compound  space group  functional  formation energy [eV per atom]
Pt8In2Sb  P4/mmm  r²SCAN  -0.42
ScMgSn  P4/nmm  r²SCAN  -0.45
Tb2Ni2Sn  Immm  r²SCAN  -0.60
KSrPmCl6  P-31c  r²SCAN+rVV10  -2.65
YPt4CuGa2  R-3m  r²SCAN  -0.76
SrRh4Ge6  I-42m  r²SCAN  -0.55
TaSiTe  P4/nmm  r²SCAN+rVV10  -0.43
Sr3In2Bi4  Pnnm  r²SCAN+rVV10  -0.75